Within rVV10, the hafnium platinum sulfide HfPtS4 (#10) is found to have an average electron effective mass of 0.43 m0.